Computed values

Experimentally, Ga2Se3 (Cc) has a band gap of 1.98 eV (β, 300 K, indirect, optical absorption). With DD-r2SCANH, we obtain for beta-Ga2Se3 a theoretical VBM–CBM gap of 2.43 eV.
With r²SCAN, we obtain for monoclinic Pb2ZrSnO7 (C2, No. 5) a hole effective mass mh* harmonically averaged over directions of 2.078 m_e.
With PBEsol+SOC, we obtain for orthorhombic IrV ([100] axis strained uniaxially by -1.5%) a mean Fermi velocity ⟨vF⟩ of 2.582 10⁵ m/s.
With DFT-LDA, we obtain for hexagonal ScYCSe (P-6m2, No. 187) a near-Fermi-level density of states (DOS, window half-width ≈ 0.2 eV) of 0.097 states/eV per atom.
With HISS, we obtain for Pd3Au (I4/mmm) (at 4 GPa) (remark: doubtful: it relaxed to a cell whose proportions differ from the given one's by over 8%) a lowest optical phonon frequency at Γ (imaginary shown as negative) of 124.1 1/cm.
With r2SCAN+D4, we obtain for monoclinic Ca6SeS4 (C2/m, No. 12) a mean atomic volume of 25.3 Å3/atom.
Calculations on Sn3Pb5O12 (P1) (-0.5% biaxial strain in the (001) plane) with HSE yield a theoretical minimum direct band gap of 1.840 eV.
Calculations on cubic CoMn3 (Pm-3m, No. 221) with DFT-LDA (remark: doubtful) yield a mean atomic volume of 9.9 Å3/atom.
With r²SCAN, we obtain for monoclinic Sn2PbMgTe4 (P2/m, No. 10) (biaxially strained by +4.5% in the (001) plane, cell otherwise fixed) an E_strained − E_unstrained of 36.17 meV/atom and an average of the two in-plane principal stresses (tension taken as positive) of 3.696 GPa.
With r²SCAN, we obtain for TiTa2Sb (Ama2) (remark: doubtful: the average over energy may be far from the value at the Fermi level itself, and can even change the other way) a near-Fermi-level density of states (DOS, window half-width ≈ 0.2 eV) of 0.980 states/eV per atom.
Calculations on rhombohedral ordered ZnS0.5Te0.5 (R3m, No. 160) (+5.4% shear deformation between [0001] and [1-100]) with HSE yield a ⟨dNN⟩ of 2.443 Å, a shortest S–X distance (X in the first shell) of 2.339 Å and a maximum first-shell bond length around sulfur of 2.466 Å.
With GGA-PBEsol, we obtain for orthorhombic BAlAs2 (Pmm2, No. 25) (biaxial ε∥ = -3%, (001) plane) a theoretical VBM–CBM gap of 0.00 eV.